WNi3Zn2 (P4/mmm), (110) surface, 7.5 Å film by HSE12s → calculated band gap 0.00 eV
Sn3Ge5 (P-43m) by PBEsol+SOC → calculated band gap 0.00 eV
InAl3Sb4 (R3m) by hybrid DFT (HSE06) → calculated band gap 1.44 eV
Cs2In2As2O (C2/m), (010) slab, 8.7 Å film by DFT (PBEsol) → calculated band gap 0.81 eV
NbNiAs (Pnma), (001) slab, 3.6 Å film by DFT (PBEsol) → calculated band gap 0.00 eV
Pb4SnSeTe4 (R-3m), (11-20) slab, 4.5 Å film by DFT (r2SCAN) → calculated band gap 1.38 eV
WMoGeSi3 (Cmcm), (010) surface, 7.9 Å film by r²SCAN+D3(BJ)+SOC → calculated band gap 0.00 eV
Pd3AsSe (C2/m), (001) slab, 12.8 Å film by HSEsol → calculated band gap 0.00 eV
Ca3Ni2Ga4 (C2/m) by DFT (r2SCAN) → calculated band gap 0.00 eV
TaWN (P4/nmm), (100) surface, 4.6 Å film by HSE12s → calculated band gap 0.00 eV
Ca2IrPdZn (Imm2), (100) slab, 8.3 Å film by r²SCAN-L → calculated band gap 0.00 eV
V2MoSi2 (P4/mbm) by HISS → calculated band gap 0.00 eV